First-principles data

DFT (PBEsol) run on diffusion of the pair of substitutional F and a vacancy on N sites along the Σ3 (111)[1-10] symmetric tilt grain boundary in rock-salt TiN (remark: not checked against measurements) finished: segregation energy from the same defect in bulk TiN (negative if bound) = -0.29 eV